At the DFT-PBEsol level, Gd-doped wurtzite Al0.67Sc0.33N with Gd on 4.17% of cation sites (zero stress, single Al30Sc16Gd2N48 SQS, homogeneous polarization switching via the nonpolar h-BN-like phase) (remark: the same calculation in r2SCAN+rVV10 missed its lab check; real films switch at far lower fields) shows a forward intrinsic coercive field (maximum-slope estimate from the switching path) of 9.3 MV/cm and an intrinsic coercive field for backward switching, from the steepest slope of the energy path of 10.0 MV/cm.
At the ωB97M-V//r2SCAN+rVV10 level, ZrCp(NMe2)3 adsorbed on amorphous SiO2 with 4.1 Si-CH3 per nm² (coverage 0.69 per nm², intact) (remark: not checked against measurements; one small patch, and a learned potential made the glass) shows an adsorption energy (negative if bound) of -0.86 eV.
According to DFT-r2SCAN, the Co(Al) defect in Ru2Al3 in I4/mmm, No. 139 (Al (2a) site) (remark: it's magnetic in only some functionals) has a ΔV_rel, 245-site supercell of -1.0 Å^3, a shortest defect–Ru distance of 2.63 angstrom, a Bader charge on the Co point-defect atom of 0.32 e and a μ_Co of the defect atom (local, > 0 if aligned with the cell moment) of 2.19 μ_B.
According to r2SCAN+rVV10, a surface O atom (bonded to 3 Mo, and to Hf of the adsorbate; 0.2 Å above the adsorbate-free surface's top heavy atom; one of 2 alike) beside reacted HfCl4 (split into Cl3Hf (on Mo and O) and Cl (on Mo)) on Mo(110) slab with a p(2×1) array of O adatoms in threefold-coordinated hollows (½ monolayer) (surface concentration Γ = 0.89 nm⁻²) (remark: other products may be lower) has a smallest bond length d(O–Mo) of 2.06 angstrom, a largest bonded O–Mo distance of 2.35 angstrom and a bond length between surface O and adsorbate Hf of 2.00 angstrom.